First-principles data

| compound | symmetry | functional | result |
|---|---|---|---|
| SrAg2SnSe2S2 | C2 | r2SCAN+rVV10 | DOS-weighted average of E − E_VBM over occupied Se 4p states -3.65 eV; per-atom electron population of the occupied S(3p) states 4.9; DOS-weighted average of E − E_VBM over occupied S 3p states -3.99 eV |
| rhombohedral UY3Tl4S8 | R-3m | r2SCAN+rVV10 | DOS-weighted average of E − E_VBM over occupied U 5f states -0.42 eV; per-atom electron population of the occupied S(3p) states 4.7; DOS-weighted average of E − E_VBM over occupied S 3p states -3.84 eV |
| Cu2HfTe2S | C2/m | r2SCAN | DOS-weighted average of E − E_VBM over occupied Te 5p states -3.38 eV; per-atom electron population of the occupied S(3p) states 4.7; DOS-weighted average of E − E_VBM over occupied S 3p states -4.50 eV |
| triclinic Ga2HgTe3Se | P1 | r2SCAN+rVV10 | DOS-weighted average of E − E_VBM over occupied Te 5s states -10.85 eV; per-atom electron population of the occupied Te(5p) states 4.4; DOS-weighted average of E − E_VBM over occupied Te 5p states -2.29 eV; per-atom electron population of the occupied Se(4p) states 4.6; DOS-weighted average of E − E_VBM over occupied Se 4p states -2.73 eV |
| tetragonal ZrK2I2Cl4 | I4/mmm | r2SCAN+rVV10 | DOS-weighted average of E − E_VBM over occupied Cl 3p states -2.10 eV |
| orthorhombic MnLi2GeSe4 | Pmn21 | r2SCAN | DOS-weighted average of E − E_VBM over occupied Se 4p states -1.96 eV |
| CsTlMoBr6 | P-31c | r2SCAN+U+rVV10 | DOS-weighted average of E − E_VBM over occupied Mo 4d states -3.10 eV; per-atom electron population of the occupied Br(4p) states 5.4; DOS-weighted average of E − E_VBM over occupied Br 4p states -2.33 eV |
| orthorhombic CdSmCsTe3 | Cmcm | r2SCAN+rVV10 | DOS-weighted average of E − E_VBM over occupied Te 5s states -10.40 eV; per-atom electron population of the occupied Te(5p) states 4.9; DOS-weighted average of E − E_VBM over occupied Te 5p states -1.72 eV |
| cubic SnCs2GeBr6 | Fm-3m | r2SCAN+rVV10 | DOS-weighted average of E − E_VBM over occupied Ge 4s states -7.85 eV; per-atom electron population of the occupied Ge(4p) states 1.7; per-atom electron population of the occupied Br(4p) states 5.5; DOS-weighted average of E − E_VBM over occupied Br 4p states -3.79 eV |
| monoclinic Ga2Se2S | Cc | r2SCAN | DOS-weighted average of E − E_VBM over occupied S 3p states -1.98 eV |
| CsPSeS2 | Immm | r2SCAN+rVV10 | DOS-weighted average of E − E_VBM over occupied S 3p states -1.76 eV |
| monoclinic PaAgNa2Cl8 | P2/m | r2SCAN+rVV10 | DOS-weighted average of E − E_VBM over occupied Cl 3p states -3.08 eV |
| orthorhombic ThTeS | Pnma | r2SCAN+rVV10 | DOS-weighted average of E − E_VBM over occupied Te 5p states -2.60 eV; per-atom electron population of the occupied S(3p) states 4.5; DOS-weighted average of E − E_VBM over occupied S 3p states -3.51 eV |
| cubic cesium trichlorostannate | - | r2SCAN+rVV10 | DOS-weighted average of E − E_VBM over occupied Cl 3p states -4.54 eV |
| CsFePuCl6 | C2 | r2SCAN+U | DOS-weighted average of E − E_VBM over occupied Pu 5f states -0.56 eV; per-atom electron population of the occupied Cl(3p) states 5.5; DOS-weighted average of E − E_VBM over occupied Cl 3p states -2.78 eV |
| Sb2Te3 | C2/m | r2SCAN+rVV10 | DOS-weighted average of E − E_VBM over occupied Te 5p states -2.58 eV |